Calculated properties

Lu2FeAs2 (Cmc21) | DFT (PBE) | net magnetic moment 0.00 μB per atom
MoVSnS6 (P3m1), at p = 4 GPa | rev-vdW-DF2 | net magnetic moment 0.10 μB per atom
Pd3Mn2 (I4/mmm), up-up-down spin configuration | DFT (PBEsol) | net magnetic moment 0.57 μB per atom
Al3AgEu (I4mm) | DFT (PBEsol) | net magnetic moment 1.37 μB per atom
Al2Ti5V (R-3m) | DFT (PBEsol) (remark: doubtful: a reported test of magnetic order or of stability may not show what is said of it) | net magnetic moment 0.37 μB per atom
VNbF6 (I4/mmm), biaxially strained by +2% in the (110) plane | DFT (PBEsol) | net magnetic moment 0.00 μB per atom
Au3Pd3Mo2 (Pmmn) | SOGGA11 | net magnetic moment 0.00 μB per atom
RhCoCl6 (R-3), at p = 6 GPa | r2SCAN+SOC (remark: doubtful: the run may have ended in a false, metastable or unconverged electronic or spin state) | net magnetic moment 0.48 μB per atom
defect chalcopyrite Ga2MnSe4, +0.5% uniaxial deformation along [001] | DFT-LDA | net magnetic moment 0.71 μB per atom
GaPt2Mn (Fm-3m) | r2SCAN meta-GGA | net magnetic moment 1.10 μB per atom
PuF3 (P63/mmc) | PBEsol+U+D3(BJ)-ATM | net magnetic moment 1.25 μB per atom
Na2MnSiSe4 (P-4), +1% biaxial strain in the (100) plane | HSE12 | net magnetic moment 0.00 μB per atom
Al2CdMn (I4/mmm) | HSE12s (remark: not the ground state) | net magnetic moment 1.04 μB per atom
Ga3Co4Ge (P4/mmm) | WC | net magnetic moment 0.17 μB per atom
CuNi6Ge (P-6m2), ε = +3% along [1-100], all other strain components zero | r2SCAN meta-GGA | net magnetic moment 0.31 μB per atom
FeCuNi5 (Imm2) | r2SCAN meta-GGA | net magnetic moment 0.89 μB per atom
MnK2FCl4 (P4/mmm) | OFR2 | net magnetic moment 0.50 μB per atom
NiUSb2 (P4/nmm) | r2SCAN meta-GGA (remark: not the ground state) | net magnetic moment 0.55 μB per atom
SnAgMn2Te4 (I-42m) | HSE06 hybrid DFT | net magnetic moment 0.00 μB per atom
D019 WCo3 (P63/mmc), +1.2% biaxial strain in the (0001) plane | DFT (PBEsol) | net magnetic moment 0.19 μB per atom
Cu3RhTiHf (P4mm) | DFT (PBEsol) | net magnetic moment 0.02 μB per atom
Na2CdMnCl6 (R3) | HSE06 hybrid DFT | net magnetic moment 0.50 μB per atom
Ga6Zn6Fe (C2/m) | TPSS | net magnetic moment 0.08 μB per atom
Gd3SnS (Pm-3m) | optPBE-vdW | net magnetic moment 4.15 μB per atom
CuGeF4 (C2/c), at p = 9 GPa | HSE06 hybrid DFT | net magnetic moment 0.17 μB per atom
ErPO4 (I41/amd) | HISS | net magnetic moment 0.50 μB per atom
MnFe6 (C2/m), +3% uniaxial strain along [010], other dimensions held | HSE06 hybrid DFT (remark: not the ground state; doubtful: it relaxed to a cell whose proportions differ from the given one's by over 8%) | net magnetic moment 3.17 μB per atom
Cu2Fe (P21/m), [100]–[010] shear strain: +1.5% | r2SCAN meta-GGA (remark: not the ground state) | net magnetic moment 0.00 μB per atom
RuTiSr2O6 (I4/mmm) | DFT (PBEsol) | net magnetic moment 0.20 μB per atom
PdNi2Pt4Fe (Pm), in the unit cell of FeCo4Ni2Pd | AM05 | net magnetic moment 0.57 μB per atom
MnSrBaSbO6 (F-43m) | DFT (PBEsol) | net magnetic moment 0.40 μB per atom
RhRb2CsO4 (I-4m2) | DFT (PBEsol) | net magnetic moment 0.25 μB per atom